{"formula": "ordered In0.875Al0.125As", "sg": "F-43m, cubic", "case": "O in an interstitial position (O_i)", "xc": "the study of a defect (r2SCAN+rVV10, against HSE06's band edges)", "defect's formation energy in mid-gap, under the growth that favours it [eV]": 2.76, "interstitial's formation energy in mid-gap, from its element [eV]": -2.04}
{"formula": "PbS", "sg": "Cmcm, orthorhombic", "case": "Ge in an interstitial position (Ge_i)", "xc": "the study of a defect (r2SCAN+rVV10, against HSE06's band edges)", "defect's formation energy in mid-gap, under the growth that favours it [eV]": 1.25, "interstitial's formation energy in mid-gap, from its element [eV]": 1.25}
{"formula": "Ag2CdSiTeSe3", "sg": "Cm, monoclinic", "case": "Al in an interstitial position (Al_i)", "xc": "the study of a defect (r2SCAN+rVV10, against HSE06's band edges)", "defect's formation energy in mid-gap, under the growth that favours it [eV]": 3.05, "interstitial's formation energy in mid-gap, from its element [eV]": 1.52}
{"formula": "Hf(CN2)2", "sg": "Pbcn, orthorhombic", "case": "Hf-site Mn (MnHf)", "xc": "the study of a defect (r2SCAN, against HSE06's band edges)", "defect's formation energy in mid-gap, under the growth that favours it [eV]": 1.83}
{"formula": "Sr2GeO4", "sg": "Pna2_1, orthorhombic", "case": "Ag in an interstitial position (Ag_i)", "xc": "the study of a defect (r2SCAN, against HSE06's band edges)", "defect's formation energy in mid-gap, under the growth that favours it [eV]": 2.82, "interstitial's formation energy in mid-gap, from its element [eV]": 2.82}
{"formula": "zircon-type ZrSiO4", "case": "Zn in an interstitial position (Zn_i)", "xc": "the study of a defect (r2SCAN, against HSE06's band edges)", "defect's formation energy in mid-gap, under the growth that favours it [eV]": 2.40, "interstitial's formation energy in mid-gap, from its element [eV]": 2.40}
{"formula": "ordered Mg0.25Cd0.75Te", "sg": "P-43m, cubic", "case": "Te-site Sb (SbTe)", "xc": "the study of a defect (r2SCAN+rVV10, against HSE06's band edges, with one trapped carrier's self-interaction removed)", "defect's formation energy in mid-gap, under the growth that favours it [eV]": 0.76}
{"formula": "thoreaulite (SnTa2O6)", "case": "Cu in an interstitial position (Cu_i)", "xc": "the study of a defect (r2SCAN, against HSE06's band edges, with one trapped carrier's self-interaction removed)", "defect's formation energy in mid-gap, under the growth that favours it [eV]": 1.42, "interstitial's formation energy in mid-gap, from its element [eV]": 1.42}